Simulation summary

Q: What does r²SCAN+D4 give for GeH4 (space group #19)?
A: The mass density is 1.91 g/cm^3 and the formation energy with respect to competing phases is 100 meV atom⁻¹.

Task: estimate the r2SCAN result for Ni2TeBr2 (space group R3m).
Answer: mass density 5.83 g/cm^3, formation energy with respect to competing phases 71 meV atom⁻¹ and energy of cohesion 3.28 eV/atom